Task: estimate the r2SCAN on r2SCAN+rVV10 geometries result for the reaction Ge-O + H2O → Ge-OH + H-O of one molecule with one Ge-O bond in amorphous GeO2 (lowest found in a search over such bonds) (remark: the same calculation in r2SCAN+rVV10 missed its lab check on reaction energies; a learned potential made the glass).
Answer: ΔE$_r$ with respect to the isolated gas molecule and the empty glass host (exothermic if < 0) -0.68 eV

Q: What does r²SCAN give for an O atom (bonded to 4 Zn at 1.93 to 2.07 Å) in amorphous In-Zn oxide (In:Zn = 1:5) (defect-free, quenched sample 2) (remark: such values missed their lab check; a learned potential made the glass)?
A: The ¹⁷O quadrupole coupling constant (C_Q) is -1.39 MHz and the asymmetry parameter of the nuclear quadrupole interaction is 0.70.

Q: What does RPBE//r2SCAN+rVV10 give for a neutral Sb atom on Si's site in clean Si(001)-2×1 with −1.5% in-plane biaxial strain (lateral cell area of 2.29 nm²) (remark: r2SCAN+rVV10 missed its lab check; may include the trapping of the dopant's carrier)?
A: The ΔE(9→6), negative when favorable is -0.12 eV.

Q: What does ωB97M-V//ωB97X-D3(BJ) give for gaseous MoCl3I (name: trichloroiodomolybdenum) (remark: the singlet is spin-contaminated, so the true gap is probably about twice this)?
A: The ΔE(triplet → singlet) excluding zero-point energy is 0.32 eV.